We ran PBE+U on Gd3Ag4Si6 (I4/mmm) and found that its largest spin moment on one atom is 6.910 μB.

We ran PBE+U on Eu2BN2F (Pnma, no. 62) and found that its largest spin moment on one atom is 6.730 μB.

When a 2D form of MnCl2 (at the lattice parameters of CoCl2) is calculated with r²SCAN, the largest spin moment on one atom is 4.426 μB.

When ilmenite-type MnNiO3 (R-3) (-0.8% biaxial strain in the (0001) plane) is calculated with PBE+rVV10L+U, the largest spin moment on one atom is 2.972 μB. In the lab, unstrained MnNiO3 (R-3) shows an ordered moment of 2.2 μB (for Mn, neutron diffraction).